Simulation summary

| compound | symmetry | case | functional | remark | formation energy [eV atom⁻¹] |
|---|---|---|---|---|---|
| ordered Ge₀.₉Sn₀.₀₅Si₀.₀₅ | Cm | - | r2SCAN+D3(BJ) | doubtful: it includes the strain energy of another functional's geometry | 0.0 |
| ordered CdS₀.₈Se₀.₂ | Imm2 | - | r²SCAN | - | -0.8 |
| AgNO₂ (silver nitrite) | Imm2 | 2D form, 1-layer | MACE-MPA-0+D3(BJ) (machine-learned potential) | - | -0.2 |
| CaHfO₆RuSr | I4̄ | - | GGA-PBEsol | - | -2.7 |
| CdHg₂S₃SnTe | I4/mmm | - | GGA-PBE | - | -0.2 |
| Sr3Cd2InAl6Sb3 | P31m | - | PET-OMAD-S (machine-learned potential) | - | -0.2 |
| Ge₂Si | Imma | - | GGA-PBEsol | - | 0.0 |
| C₃NbTa₅ | Cm | - | r²SCAN | - | -0.7 |
| AlCdInO₄ | R3m | - | PBE+D3 | doubtful: it includes the strain energy of another functional's geometry | -1.9 |
| MoSi₆W₂ | C222 | - | GGA-PBE | doubtful: it includes the strain energy of another functional's geometry | -0.3 |
| BiSbTe₃ | Cm | 2D form, 1-layer | PBE+D3 | doubtful: it includes the strain energy of another functional's geometry | -0.1 |
| GePb2SiC3Sn | Pmm2 | - | GGA-PBEsol | - | 0.9 |
| Al₂C₂Hf₃W | P3m1 | - | revPBE | doubtful: it includes the strain energy of another functional's geometry | -0.5 |
| GeSSe | P3m1 | - | r2SCAN+D3(BJ) | - | -0.3 |
| SSe₃SnTi | Pm | - | PET-OMAD-S (machine-learned potential) | doubtful: it includes the strain energy of another functional's geometry | -0.7 |
| N₃Nb₄Ta₂ | C2/m | - | PET-MAD-S 1.6 (machine-learned potential) | - | -1.1 |
| Fe₃Mn | Cmmm | - | GGA-PBEsol | - | 0.0 |
| Y3ScO6 | R3 | - | SevenNet-l3i5+D3(BJ) (machine-learned potential) | - | -3.6 |
| ordered CaHf₀.₅Zr₀.₅S₃ | Pmc2₁ | - | GGA-PBEsol | - | -1.8 |
| AgCoIn₄Ni₅Pd | Pmm2 | - | LDA | doubtful: it includes the strain energy of another functional's geometry | 0.1 |
| Zn₂SnO₄ (zinc orthostannate) | Pbam | - | r²SCAN | doubtful: it includes the strain energy of another functional's geometry | -1.7 |
| Au₃S₂Se₄Y₃ | R3 | - | PET-OMat-S (machine-learned potential) | - | -1.1 |
| Mo2S3Se | P21/m | - | r2SCAN+rVV10 | - | -1.0 |
| Y2Sc4AlGaN8 | P1 | - | r²SCAN | - | -1.7 |